Calculated properties

silanol-bearing (4.9 single SiOH per nm²) α-cristobalite SiO2(101) given 2.5 HCl per nm², one impact of a neutral 25 eV Ar atom, incident along the normal, on a line that passes 1.64 Å from O 0.3 Å below the top and 1.97 Å from H at the top, slab at 0 K | r2SCAN molecular dynamics (remark: not checked against measurements; a longer run might end differently; one trajectory, not a mean) | number of the slab's bonds left broken (between the atoms that remain, after relaxing): 1 | number of new bonds in the slab (between the atoms that remain, after relaxing): 2
hydroxylated m-HfO2(-111) (2.3 terminal + 2.3 bridging OH nm⁻²) after 4.6 nm⁻² OH → F exchanges, one impact of a neutral 50 eV Ar atom, incident along the surface normal, aim point 0.1 Å from the topmost Hf, trajectory 1.88 Å from F (0.6 Å above the top) and 0.10 Å from Hf (0.4 Å below the top), T = 0 K | r2SCAN molecular dynamics (remark: not checked against measurements; the pseudopotentials make the closest collision's repulsion too high; one trajectory, not a mean) | number of the slab's bonds left broken (between the atoms that remain, after relaxing): 2 | number of new bonds in the slab (between the atoms that remain, after relaxing): 0.00
bare Cu(111) surface, one impact of a neutral 25 eV Xe atom, at normal incidence, aiming point 0.1 Å from the highest Cu atom, line of incidence 0.10 Å from surface Cu and 1.36 Å from Cu at a depth of 2.1 Å, substrate at 0 K | r2SCAN molecular dynamics (remark: not checked against measurements; one trajectory, not a mean) | number of the slab's bonds left broken: 0.00
isolated h-BN monolayer, one impact of a neutral 15 eV Ar atom, incident along the normal, aimed at a point 0.1 Å from the highest B atom, on a line that passes 0.10 Å from B at the top and 1.38 Å from N at the top, slab at 0 K | RPBE molecular dynamics (remark: not checked against measurements; one trajectory, not a mean) | number of the slab's bonds left broken: 0.00
Si(100)-(2×1), with one Br on each dimer atom, one impact of a neutral 15 eV Ar atom, incident along the normal, aimed at a point 0.1 Å from the middle of the widest gap between the top atoms, on a line that passes 1.90 Å from Si 1.2 Å below the top and 0.15 Å from Si 2.5 Å below the top, slab at 0 K | r2SCAN molecular dynamics (remark: not checked against measurements; a longer run might end differently; one trajectory, not a mean) | number of the slab's bonds left broken: 0.00